First-principles data

Compound, Symmetry, Method, Calculated electronic band gap [eV]
orthorhombic WNb2O7F, Cmmm, DFT-HSE06, 0.2
trigonal NbAl2Sr3O9, P-3m1, DFT-HSE06, 0.0
tetragonal Sb2O9S2, P4_12_12, DFT-HSE06, 5.7
SrCr2O4, Pnma, DFT-HSE06, 3.9
triclinic C6H9CdCl2N3S, P-1, DFT-HSE06, 4.2
monoclinic YSiS3, P2_1/c, DFT-HSE06, 3.0
orthorhombic In2Ag3Ca, Cmcm, DFT-r2SCAN, 0.0
triclinic C4H4Br2N2, P-1, r²SCAN+rVV10, 4.1
Ca4Cu5Si3, Cm, DFT-r2SCAN, 0.0
Ba2TiTe4, P21/m, DFT-HSE06, 1.9
Sr2Bi2O5, P21/m, DFT-HSE06, 3.2
trigonal HfUBaS6, P-31c, r²SCAN+rVV10, 1.2
monoclinic Am5YN6, C2/m, DFT-HSE06, 0.0
triclinic C24H16Cl4Cu2FeN8, P-1, DFT-HSE06, 3.1
orthorhombic Al5Pd4La2, Fmmm, DFT-r2SCAN, 0.0
NaIO3, P63, DFT-HSE06, 5.5
monoclinic Fe3VAs4, Pm, DFT-HSE06, 0.0
SrNiRuAs2, I-4m2, DFT-r2SCAN, 0.0
triclinic C26H38CuN4O8, P1, DFT-HSE06, 4.1
monoclinic C14H10Br2CoN2S2, P2/c, DFT-HSE06, 3.9
CoFeTa4O12, Cmmm, DFT-HSE06, 2.6
Be2Sn2As3P, C2, DFT-HSE06, 1.4
hexagonal ZrHfCTe, P6_3mc, DFT-r2SCAN, 0.0
monoclinic TaInCaO5, C2/c, DFT-HSE06, 4.3